Computed values

We ran r2SCAN with HSE06 band edges on the RhSn/GaP(001) interface (remark: this method failed its lab check) and found that its φBn is 1.42 eV and its φBp is 0.82 eV.
When trigonal La2O3(0001) grown on CaSb2O6(11-20) is calculated with r2SCAN+rVV10, the separation work is 1.76 J m⁻², the minimum distance across the interface d_min is 1.95 angstrom and the interface dipole (ID) is -1.73 eV.
We ran r2SCAN+rVV10 on PtSe2(0001) grown on rhombohedral Ga2O3(0001) and found that its minimum distance across the interface d_min is 2.76 angstrom and its interface dipole (ID) is -0.74 eV.
We ran HSE06 with spin–orbit coupling on In0.75Al0.25As/InAs0.75Sb0.25 on AlSb(001) and found that its Ec(InAs0.75Sb0.25) - Ec(In0.75Al0.25As) is -0.240 eV, its Ev(In0.75Al0.25As) - Ev(InAs0.75Sb0.25) is -0.228 eV, its computed bandgap of In0.75Al0.25As is 0.524 eV and its computed bandgap of InAs0.75Sb0.25 is 0.056 eV.